{"compound": "Cs4TlI4Cl", "space_group": "I4", "method": "HISS+SOC", "remark": "doubtful: it includes the strain energy of another functional's geometry", "enthalpy of mixing ΔH_mix from the I4 end members Cs4TlCl5 and Cs4TlI5 [meV atom⁻¹]": 1.271}